Computed values

crystal  space group  case  functional  volume [Å³ per atom]
Sr2Ag2NiO2Se2  I4/mmm  -  PET-OMat-S (machine-learned potential)  18.6
MgZnS2  I-42d  at 1 GPa  PBEsol  20.5
Y2Sc2Sn2N  I4/mmm  -  HISS  22.1
Cu3In2Ge  P6/mmm  -  PBEsol  17.2